Computed values

According to HSE, SrSnF6 (R-3) has a calculated least direct gap of 8.12 eV.
At the r²SCAN level, Bi2 O9 Pm4 (C2/m, no. 12) (remark: 4f levels left out) shows a calculated least direct gap of 1.73 eV.
At the HSE level, Pb1 Po4 Th1 Tl2 (P2/m, no. 10) shows a calculated least direct gap of 1.17 eV.
According to r2SCANh, ilmenite-type lithium metaarsenate (R$\bar{3}$, no. 148) has a calculated least direct gap of 5.97 eV, a density of 4.60 g/cm³ and an energy above competing phases of -35 meV/atom. In the lab, LiAsO3 (C2/c) shows a density of 3.66 g/cm³ (single crystal, pycnometry).